DFT results

crystal, space group, system, method, remark, result
monoclinic zirconium oxide, P2_1/c, "N-for-O substitution, charge +4, at a 3-fold site of O, C1 symmetry, local vibrational mode: the highest of 2", RPBE at r2SCAN's lattice, "its lab check passed, but had no case like this", ν_harm 1086 cm⁻¹
alpha-Al2O3, R-3c, "Ca on Al's site next to interstitial H, charge +2, C1 symmetry, local vibrational mode: the 2nd highest of 2, a bend or wag of H across its bond to O", HSE06 at r2SCAN's lattice, -, ν_harm 1241 cm⁻¹
"clean, 2×1-reconstructed (001) face of silicon", -, "band of the rock of SiH2 bonded to Si (mixed with the wag of SiH2 bonded to Si; one mode per cell) at the reacting site after the step Si2H6(g) → Si2H5* + H* (at the two atoms of one dimer (bare Si and bare Si)), computational cell 2.4 nm² in area", rev-vdW-DF2, the product may have lower forms, ν̃_harm 495 cm⁻¹
hydroxylated m-HfO2(-111) with 2.3 terminal and 2.3 bridging OH groups per nm², -, "band of the antisymmetric Hf-O stretch of O bonded to two Hf (mixed with the antisymmetric Hf-O stretch of O bonded to three Hf; one mode per cell) at the reacting site after the step O-H* + O-HfCl3* → (O)2HfCl2* + HCl (earlier: HfCl4 binds at O-H and loses Cl as HCl), computational cell 1.3 nm² in area", r2SCAN+rVV10, such values missed their lab check in r2SCAN+rVV10; the product may have lower forms, ν̃_harm 822 cm⁻¹; harmonic frequency ω of the deuterated analog (D for H) 822 cm⁻¹
H-terminated Si0.5Ge0.5(100)-(2×1) (one H per dimer atom), -, "loss peak (mostly the Ge-H stretch of GeH bonded to Ge and two Si) in the infrared difference spectrum (after less before, reacting groups only, field normal to the surface, 20 cm-1 line width) of the step Si-H* + Hf(NMe2)4 → Si-Hf(NMe2)3* + HNMe2, computational cell 1.2 nm² in area", r2SCAN+rVV10, one random arrangement of the alloy; the product may have lower forms, ν̃_harm 2066 cm⁻¹
zincblende gallium monoarsenide, F-43m, "N-H pair (N_As–H_i), charge +1, C3v symmetry, local vibrational mode: the 4th highest of 4", r2SCAN, -, ν_harm 398 cm⁻¹; ω_harm (defect H → D) 388 cm⁻¹; ν̃_harm (¹⁴N → ¹⁵N at the defect's N) 387 cm⁻¹
"hydroxylated MgO(111), with 13.1 bridging OH per nm²", -, "band of the O-H stretch of weakly hydrogen-bonded OH bonded to three Mg and Mo (2 modes per cell) at the reacting site after the step O-H* + MoO2Cl2 → O-MoO2Cl* + HCl, computational cell 0.9 nm² in area", rev-vdW-DF2, such values missed their lab check in r2SCAN+rVV10; the product may have lower forms, intensity-weighted mean harmonic frequency 3623 cm⁻¹
α-cristobalite SiO2(101) with 4.9 single silanols per nm², -, "band of the Si-O stretch of OH bonded to Si (mixed with the motion of the slab's own bonds; one mode per cell) at the reacting site after the step O-H* + Hf(OMe)4 → O-Hf(OMe)3* + MeOH, 1.6 nm² cell", PBEsol, such values missed their lab check in r2SCAN+rVV10; the product may have lower forms, ν̃_harm 943 cm⁻¹
diamond-cubic germanium, Fd-3m, "interstitial C, at the measured lattice, charge 0, Cs symmetry, local vibrational mode: the 3rd highest of 3", PBEsol, the ground state's spin is unsure, "ω_harm (64-site cell, 1 k-point) 308 cm⁻¹"
pristine Ru(0001), -, "band of the symmetric B-Cl stretch of Cl bonded to B and Ru (mixed with the motion of the slab's own bonds; skeletal bend at Ru bonded to B, Cl and 9 Ru; one mode per cell) at the reacting site after the step BCl3 → BCl2* + Cl*, computational cell 1.0 nm² in area", r2SCAN+rVV10, such values missed their lab check in r2SCAN+rVV10; the product may have lower forms, ν̃_harm 306 cm⁻¹
gaseous TeO2F, -, name: fluorodioxotellurium, ωB97X-D3(BJ), -, harmonic vibrational frequency of mode 1 of 6 (ascending order) 151 cm⁻¹; harmonic vibrational frequency of mode 2 of 6 (ascending order) 213 cm⁻¹; harmonic vibrational frequency of mode 3 of 6 (ascending order) 263 cm⁻¹; harmonic vibrational frequency of mode 4 of 6 (ascending order) 592 cm⁻¹; harmonic vibrational frequency of mode 5 of 6 (ascending order) 639 cm⁻¹; harmonic vibrational frequency of mode 6 of 6 (ascending order) 939 cm⁻¹
gaseous WH2Cl⁻, -, "quintet, anion of: chlorodihydridotungsten", ωB97X-D3(BJ), -, harmonic vibrational frequency of mode 1 of 6 (ascending order) 231 cm⁻¹; harmonic vibrational frequency of mode 2 of 6 (ascending order) 287 cm⁻¹; harmonic vibrational frequency of mode 3 of 6 (ascending order) 296 cm⁻¹; harmonic vibrational frequency of mode 4 of 6 (ascending order) 593 cm⁻¹; harmonic vibrational frequency of mode 5 of 6 (ascending order) 1702 cm⁻¹; harmonic vibrational frequency of mode 6 of 6 (ascending order) 1758 cm⁻¹
gaseous CuO2⁻, -, "triplet, anion of: copper dioxide", ωB97X-D3(BJ), -, harmonic vibrational frequency of mode 1 of 4 (ascending order) 190 cm⁻¹; harmonic vibrational frequency of mode 2 of 4 (ascending order) 190 cm⁻¹; harmonic vibrational frequency of mode 3 of 4 (ascending order) 518 cm⁻¹; harmonic vibrational frequency of mode 4 of 4 (ascending order) 678 cm⁻¹
β-trisilicon tetranitride, -, "Mg-Si pair (Mg_Si–Si_N), charge -2, C1 but nearly Cs symmetry, local vibrational mode: the 2nd highest of 4 found about its light atoms, mostly of atoms other than the defect's Mg", PBEsol at r2SCAN's lattice, further local modes may be missing, ν_harm 1175 cm⁻¹
bare AlN(10-10), -, "band of the Si-N stretch of N bonded to three Al and Si (mixed with the skeletal bend at Al bonded to four N; one mode per cell) at the reacting site after the step SiMe3(NMe2) → SiMe3* + NMe2*, computational cell 0.9 nm² in area", rev-vdW-DF2, the product may have lower forms, ν̃_harm 771 cm⁻¹
H-covered 4H-SiC(0001), -, "band of the Si-H stretch of SiH bonded to three C (one mode per cell) at the reacting site before the step SiH3(g) + H* → SiH4(g) (at a surface Si atom), computational cell 1.0 nm² in area", PBEsol, -, ν̃_harm 2104 cm⁻¹
β-gallia, -, "Li-H pair (Li_Ga–H_i), charge +1, at a 4-fold site of Ga, Cs symmetry, local vibrational mode: the 2nd highest of 2 found about its light atoms, a bend or wag of H across its bond to O", RPBE at r2SCAN's lattice, further local modes may be missing, ν_harm 858 cm⁻¹
wurtzite gallium mononitride, P6_3mc, "As-H pair (As_N–H_i), charge -1, Cs symmetry, local vibrational mode: the 3rd highest of 3", RPBE at r2SCAN's lattice, -, ν_harm 1172 cm⁻¹
hafnium zirconate, Pc, "La-H pair (La_Hf–H_i), polar orthorhombic phase, Hf and Zr in alternate (001) planes, charge 0, C1 symmetry, local vibrational mode: the 2nd highest of 2, a bend or wag of H across its bond to O", r2SCAN, -, ν_harm 948 cm⁻¹; ¹⁸O-labelled mode wavenumber in the harmonic approximation (label replacing one ¹⁶O at 0.97 Å from the H of the defect) 946 cm⁻¹
gaseous TeO2Cl⁺, -, "singlet, rearranged, cation of: chlorodioxotellurium", ωB97X-D3(BJ), -, harmonic vibrational frequency of mode 1 of 6 (ascending order) 101 cm⁻¹; harmonic vibrational frequency of mode 2 of 6 (ascending order) 129 cm⁻¹; harmonic vibrational frequency of mode 3 of 6 (ascending order) 251 cm⁻¹; harmonic vibrational frequency of mode 4 of 6 (ascending order) 629 cm⁻¹; harmonic vibrational frequency of mode 5 of 6 (ascending order) 846 cm⁻¹; harmonic vibrational frequency of mode 6 of 6 (ascending order) 1015 cm⁻¹
gaseous TeOF⁻, -, "singlet, anion of: fluorooxotellurium", ωB97X-D3(BJ), -, harmonic vibrational frequency of mode 1 of 3 (ascending order) 215 cm⁻¹; harmonic vibrational frequency of mode 2 of 3 (ascending order) 491 cm⁻¹; harmonic vibrational frequency of mode 3 of 3 (ascending order) 799 cm⁻¹
InGaZnO4, P2/m, "interstitial H next to interstitial O, Ga and Zn ordered in rows, charge -1, C1 but nearly Cs symmetry, local vibrational mode: the 2nd highest of 4 found about its light atoms, a bend or wag of H across its bond to O", PBEsol at r2SCAN's lattice, "the defect has a further local mode, which wasn't calculated", ν_harm 806 cm⁻¹
bixbyite indium sesquioxide, Ia-3, "Al-C pair (Al_In–C_O), charge +2, C1 symmetry, local vibrational mode: the 5th highest of 7, mainly a stretch of O-Al", r2SCAN, "its lab check passed, but had no case like this; the structure may be metastable in r2SCAN", ν_harm 730 cm⁻¹; ¹⁸O-labelled mode wavenumber in the harmonic approximation (label replacing one ¹⁶O at 1.77 Å from the Al of the defect) 701 cm⁻¹
gaseous AlClBr, -, name: bromochloroaluminium, ωB97X-D3(BJ), -, harmonic vibrational frequency of mode 1 of 3 (ascending order) 125 cm⁻¹; harmonic vibrational frequency of mode 2 of 3 (ascending order) 396 cm⁻¹; harmonic vibrational frequency of mode 3 of 3 (ascending order) 551 cm⁻¹